| compound | symmetry | functional | energy of formation [eV/atom] |
|---|---|---|---|
| URbBS<sub>4</sub> | P2<sub>1</sub>/m, #11 | r²SCAN | -1.36 |
| YGe | Cmcm | r²SCAN | -0.95 |
| Zn<sub>2</sub>RhSr<sub>3</sub> | Pnma, #62 | r²SCAN | -0.31 |
| tetragonal Br$_5$K$_3$Zn | I4/mcm, No. 140 | r²SCAN+rVV10 | -1.68 |
| Ni2SnS3 | P-3m1 | r²SCAN | -0.43 |
| MnSrF<sub>6</sub> | Fm-3m, #225 | r²SCAN+U | -3.21 |
| Zn<sub>3</sub>CuCa<sub>2</sub>Ge<sub>4</sub> | P-4m2, #115 | r²SCAN | -0.37 |
| Al<sub>2</sub>PtPdTi<sub>2</sub> | P-6m2, #187 | r²SCAN | -0.84 |